DFT results

formula	symmetry	case	functional	remark	result	measured
clean Mo(110) surface	-	Cl atom (bonded to Si, and to Mo of the surface; one of 4 alike) of intact adsorbed Si2Cl6, adsorption density 0.89 nm⁻²	r2SCAN+rVV10	at best metastable, as a reacted form is lower	bond length Cl-Si 2.07 Å; bond length Cl-Mo (to the surface) 2.73 Å; height above the adsorbate-free surface's top heavy atom 2.8 Å	-
β-Ga2O3 (C2/m) with H on 1.67% of the O sites (9.5×10²⁰ cm⁻³)	-	periodic array of neutral dopants, site beside 3 Ga (1 of them tetrahedral), at the undoped r2SCAN lattice, site symmetry m, no spin-orbit coupling	DFT (r2SCAN)	not checked against measurements; another form is close in energy, and other methods may prefer it	band velocity relative to the undoped band's (corrected for the array's band folding, at the Fermi surface) 0.82; spectral weight kept by the unfolded band (at the Fermi surface) 82 %; share of the band on H (at the Fermi surface) 0.5 %; share of the band on the replaced atom before doping (at the Fermi surface) 0.9 %	-
gas-phase reaction Co(vtms)(CO)2(NO) → Co(CO)2(NO) + SiMe3(vinyl)	-	vtms: vinyltrimethylsilane	PBE0-D3(BJ)	-	shortest Co-C distance to the leaving ligand in the reactant 2.133 Å; longest Co-C distance to the leaving ligand in the reactant 2.148 Å; total Wiberg-Mayer bond order to the leaving ligand 0.54; Bader charge on the leaving ligand in the reactant -0.03 e; electronic dissociation energy to unrelaxed fragments 157 kJ/mol	-
2H-AlN	-	beryllium-boron pair (Be_{Al}–B_{Al}), charge state -1, C1 symmetry	HSE06 at r2SCAN's lattice	-	mean distance from B to 2 N neighbours (for the defect's B) 1.643 Å; mean distance from Be to 2 N neighbours (for the defect's Be) 1.794 Å	-
wurtzite AlN with Er on 25% of the cation sites	-	stress-free, one quasi-random Al36Er12N48 cell	hybrid DFT (HSE06)	the same calculation in r2SCAN+rVV10 missed its lab check	optical permittivity perpendicular to c 4.73; optical permittivity along c 4.86	-
surface reaction WHF5* + H* ⟶ WF5* + H2* on the W(110) slab	-	-	harmonic transition-state theory on RPBE//rev-vdW-DF2	only an estimate, as no saddle converged	log10 of the forward rate constant in s⁻¹ (200 °C, per site at unit coverages) 7.1; log10 of the forward rate constant in s⁻¹ (300 °C, per site at unit coverages) 8.3; log10 of the forward rate constant in s⁻¹ (400 °C, per site at unit coverages) 9.1; log10 of the backward rate constant in s⁻¹ (300 °C, per site at unit coverages) 5.0	-
cubic Si (100)	Fd-3m	19.0 Å thick slab, relaxed (1×1) surface, cleaved between atomic layers 1.36 Å apart	DFT (r2SCAN)	-	work function 5.2 eV	Si (diamond, Fd-3m): work function 5 eV (single crystal, (100) face, clean 2x1 reconstructed surface, mean value, shifts about 0.15 eV with strong doping)
isolated system of one neutral calcium atom and one neutral germanium atom	-	lowest-energy electronic state found	scalar-relativistic r2SCAN	-	energy of the next electron configuration found above the lowest (0.5 Å apart) 0.26 eV; energy of the next electron configuration found above the lowest (0.8 Å apart) 0.60 eV; energy of the next electron configuration found above the lowest (0.9 Å apart) 0.15 eV; energy of the next electron configuration found above the lowest (1 Å apart) 0.92 eV; energy of the next electron configuration found above the lowest (1.8 Å apart) 0.44 eV; energy of the next electron configuration found above the lowest (2 Å apart) 0.29 eV	-
polar orthorhombic (Pca21) ZrO2 with Ce on 6.25% of the cation sites	-	εxx = εyy = 0% referred to the polar phase's (111) plane, this phase's own lowest-energy orientation, one SQS realization, Zr30Ce2O64	DFT (LDA)	not checked against measurements	shortest edge of the pseudocubic cell 5.048 Å; middle edge of the pseudocubic cell 5.063 Å; longest edge of the pseudocubic cell 5.225 Å	-
clean TiN(100) surface	-	reaction [C2H2N3]* + MoCl5 → Cl* + [C2H2N3]MoCl4* at a full inhibitor layer of 1,2,4-triazole (bound by triazole → C2H2N3* + ½ H2; 5.6 per nm²), 1.78 nm² slab cell, gas phase at 10 Pa	transition-state theory on optB88-vdW//r2SCAN+rVV10	not checked against measurements; from a constrained structure, not a true saddle; its electronic state is in doubt; the final products' energy is unknown; with estimated vibrations	log10 of the net rate per site in s⁻¹, ignoring competing reactions (250 °C) -37.4; log10 of the net rate per site in s⁻¹, ignoring competing reactions (400 °C) -29.6; log10 of the net rate per site in s⁻¹, ignoring competing reactions (550 °C) -24.6	-
ZnO (P63mc) with B on 6.25% of the Zn sites (2.6×10²¹ cm⁻³)	-	periodic array of neutral dopants, at the undoped r2SCAN lattice, no spin-orbit coupling	DFT (r2SCAN)	the same calculation in HSE06 missed its lab check	optical effective mass along c (undoped host with as many electrons in rigid bands) 0.570 m_e; optical effective mass perpendicular to c (undoped host with as many electrons in rigid bands) 0.592 m_e	-
bare NiSi(010), in the setting Pnma, whose b is the shortest axis	-	O atom (bonded to O, and to Si of the surface; one of 2 alike) of intact adsorbed O3, coverage 0.89 per nm²	r2SCAN+rVV10	the thin slab distorts; the surface is metastable, as it has a lower form; at best metastable, as a reacted form is lower	bond length O-O 1.47 Å; bond length O-Si (to the surface) 1.70 Å; height above the adsorbate-free surface's top heavy atom 1.6 Å	-
rhombohedral Ga1 In1 O4 Zn1	R3m	vanadium incorporated on the zinc sublattice	G0W0@r2SCAN + r2SCAN relaxation energies	less sure for a partly filled d or f shell; an unsure finite-size correction; the host's gap may be too narrow; not converged with the cell's size; not checked against measurements	transition level above valence band (+3/+2) 2.02 eV	-
a Si dangling bond (backed by two C and one N) near the interface of nitrided SiO2 on 4H-SiC(11-20)	-	0.7 Å into the 4H-SiC from interface 2	hybrid DFT (HSE06)	one site in one model; this method failed its lab check	transition level above valence band of amorphous SiO2 (0/-1) 5.36 eV; transition level below conduction band of amorphous SiO2 (0/-1) 2.11 eV	-
amorphous SiO2 with 4.1 OH per nm²	-	reaction [C6H4N3]* + Ru(EtCp)2 → EtCp* + [C6H4N3]Ru(EtCp) (Ru(EtCp)2 = bis(ethylcyclopentadienyl)ruthenium) at a full inhibitor layer of benzotriazole (bound by benzotriazole + OH* → C6H4N3* + H2O; 2.1 per nm²), less one molecule per cell,, 1.45 nm² cell	r2SCAN+rVV10	not checked against measurements; one patch of a glass that a learned potential made; the reference layer relaxed to a lower form; the slab has a lower form	reaction energy (from the separated reactants to the adsorbed products) 1.74 eV	-
Sn in place of one Si atom 6.1 Å below the Si-terminated CoSi2(111) surface	-	-	rev-vdW-DF2	-	height of Sn above the clean surface's top atoms -6.01 Å; displacement of Sn from the lattice site 0.09 Å; distance from Sn to the nearest Co 2.43 Å; distance from Sn to the nearest Si 2.74 Å; Bader charge of Sn 0.52 e; largest displacement of a host atom 0.23 Å	-